[DFT (r2SCAN)] NbB2 (space group P6/mmm), Li migration by the interstitial mechanism: magnetic moment of Li (in the lowest state) = 0 μB, relaxation volume (in the lowest state) = 14.4 Å³, shortest Li-B distance (in the lowest state) = 1.95 Å